Simulation summary

* N dangling bond (backed by three Si) with S in place of the N near the interface of Si3N4 on Si(111), 5.1 Å deep in a-Si₃N₄, measured from interface 1: DFT (r2SCAN) (remark: one site in one model; not checked against measurements) passivation reaction energy (negative if exothermic) exchanging atoms with orthorhombic S8 and N2 molecules (Fermi level at mid-gap of Si) 1.11 eV